Computed values

r²SCAN gives an O vacancy with added 2 H near the interface of amorphous SiO₂ on amorphous InGaZnO₄ (model 2) (in the amorphous SiO₂, 0.5 Å away from interface 2) (remark: one site in one model; includes a wider rearrangement of the stack; not checked against measurements) a binding energy (positive if bound) relative to 2 free H atoms (charge +2 before and after) of 6.66 eV and a binding energy (positive if bound) relative to 2 free H atoms (Fermi level at the CBM of amorphous InGaZnO4) of 6.66 eV.